DFT results

TASK gives O interstitial near the amorphous Al₂O₃/amorphous InGa₃Zn₂O₈ interface (on the a-Al₂O₃ side, 2.9 Å from interface 2, bonds to Al: 4 at charge +2, 3 at charge -2) (remark: one site in one model; one charge is only metastable; the glass itself may hold the carrier; the defect moves or rebonds away from this site; the same calculation in HSE06 missed its lab check) a Fermi level above the amorphous InGa₃Zn₂O₈ VBM at which charge states +2 and +1 have equal formation energy of -0.04 eV and a Fermi level above the amorphous InGa₃Zn₂O₈ VBM at which charge states +2 and 0 have equal formation energy of -0.32 eV.